Zn at the Σ11 (113)[1-10] symmetric tilt grain boundary in fcc Cu (substituting for Cu 2.2 Å from the boundary plane, one solute atom per 0.85 nm²) was studied in DFT (r2SCAN) (remark: this method missed its lab check), where its segregation energy ΔE_seg from a bulk Cu substitutional site (negative if bound) equals -0.02 eV.